Calculated properties

orthorhombic Pd6ZnAl5 [Immm] by r²SCAN -> average atomic basin volume of palladium from Bader analysis 20.9 Å^3, average atomic basin volume of zinc from Bader analysis 11.4 Å^3, average atomic basin volume of aluminum from Bader analysis 6.6 Å^3
TiPt [Pnma] by r²SCAN -> R(450 nm) 53 %, R(550 nm) 51 %, R(633 nm) 52 %, R(650 nm) 53 %
tetragonal Mg(BC4N4)2·2H2O [I-42d] by r2SCAN+rVV10 -> formation enthalpy -0.22 eV per atom
orthorhombic Y2Pd2Sn [Immm] by r²SCAN -> elastic stiffness constant C11 156 GPa, elastic stiffness constant C12 93.2 GPa, elastic stiffness constant C13 72.7 GPa, elastic stiffness constant C22 139 GPa, elastic stiffness constant C23 66.4 GPa, elastic stiffness constant C33 138 GPa